formula & symmetry & functional & result \\
\hline
In2SrAs2 & P63/mmc, no. 194 & HSE & computed least direct gap 0.27 eV \\
BiZr3N & Cmcm, no. 63 & r²SCAN & shear modulus 53 GPa; Young's modulus 141 GPa \\